## Al3Pd2Gd in #191
PBEsol+SOC results
net magnetic moment: 1.17 μB/atom

## Pb3Fe2Mn in #65
r2SCAN+rVV10 results
net magnetic moment: 1.47 μB/atom

## Sn3Pu in #221
hybrid DFT (HSE06) results
remark: not the ground state
net magnetic moment: 1.39 μB/atom

## Al5Pt2Co2Rh in #123
hybrid DFT (HSE06) results
net magnetic moment: 0.25 μB/atom

## Ba3Ta2CrO9 in P-3m1
r2SCAN+rVV10 results
net magnetic moment: 0.13 μB/atom

## ordered Hf0.8Zr0.2Co in #123
DFT (r2SCAN) results
net magnetic moment: 0.48 μB/atom

## Ti in Pm-3n
PBEsol+SOC results
net magnetic moment: 0.36 μB/atom

## Ag2CoI4 in P-42m, spins 120° spiral
hybrid DFT (HSE06) results
net magnetic moment: 0.02 μB/atom

## Mn2PbCl6 in #162
DFT (r2SCAN) results
net magnetic moment: 1.11 μB/atom

## SnIrCoMg in #216
revTPSS results
net magnetic moment: 0.13 μB/atom

## MnAu6Ag2 in C2/m, +2.4% biaxial strain in the (100) plane
r2SCAN+rVV10 results
net magnetic moment: 0.50 μB/atom

## nickel in #166
WC results
net magnetic moment: 0.65 μB/atom
lab value: Ni (fcc, Fm-3m): saturation moment per atom = 0.6 μB

## Co7Nb2 in #12
DFT-PBEsol results
remark: doubtful
net magnetic moment: 0.61 μB/atom

## IrNiCo in #156
DFT (r2SCAN) results
net magnetic moment: 1.09 μB/atom

## PuAl2 in Cmmm
HISS results
net magnetic moment: 0.00 μB/atom

## Ga3MnSr in #221
DFT (LDA) results
net magnetic moment: 0.00 μB/atom

## Cu3Au4Co in #156
mTASK results
net magnetic moment: 0.25 μB/atom

## CaFeOTe in P21/m, +2% biaxial strain in the (001) plane
DFT-PBEsol results
net magnetic moment: 0.00 μB/atom

## Cu4Ni3Ir in #139, pressurized to 15 GPa
hybrid DFT (HSE06) results
net magnetic moment: 0.33 μB/atom

## RuAg2Cu3 in P3m1, +1.2% biaxial strain in the (0001) plane
DFT-PBEsol results
remark: doubtful
net magnetic moment: 0.09 μB/atom

## Au5Cr in #12, -2% axial strain in the [001] direction
DFT (r2SCAN) results
net magnetic moment: 0.00 μB/atom

## Al2CoRu2Nb in #51
DFT-PBEsol results
net magnetic moment: 0.01 μB/atom

## CrCoNi6 in I4/mmm
DFT-PBEsol results
net magnetic moment: 0.44 μB/atom

## Ni2PdPtFe6 in #99, -3% (001) biaxial strain
HISS results
net magnetic moment: 2.07 μB/atom

## vanadium(III) fluoride in #221, magnetic ordering: 90° spiral
DFT (LDA) results
net magnetic moment: 0.00 μB/atom

## Co4Ge in #15
hybrid DFT (HSE06) results
net magnetic moment: 1.35 μB/atom

## Mn4BeMgSe6 in #156
SCAN+rVV10 results
net magnetic moment: 1.67 μB/atom

## CrCa2O3I in #129, keeping the Ca2CrO3Br lattice
rVV10 results
net magnetic moment: 0.43 μB/atom

## YMn2Co2 in I4/mmm
DFT-PBEsol results
remark: not the ground state
net magnetic moment: 1.03 μB/atom

## BaNiTe2O8 in R-3, spins up-up-down
HLE16 results
net magnetic moment: 0.06 μB/atom

## NiPt2Fe in #123, +2.25% [110]/[001] shear strain
DFT-PBEsol results
net magnetic moment: 1.17 μB/atom

## Fe4V3 in #139, +2% (001) biaxial strain
DFT (r2SCAN) results
remark: doubtful
net magnetic moment: 0.90 μB/atom